At the r2SCAN meta-GGA level, Ca2YAu3 (Cmmm, #65) shows a CIELAB lightness L* of 75, a CIELAB red-green coordinate a* of 21, a CIE 1976 b* coordinate of 17 and a colour coordinate C* (CIELAB) of 27.